Simulation summary

| Crystal | Symmetry | System | Theory | Remark | Total spin moment m_s of the cell [Bohr magnetons] | Largest local magnetic moment (spin contribution) [Bohr magnetons] |
|---|---|---|---|---|---|---|
| In5Al2As5Sb2 | R3m, #160 | Si_Al (next to 1 As and 3 Sb), dopant: Si, 25% | LDA | doubtful | 0.000 | 0.000 |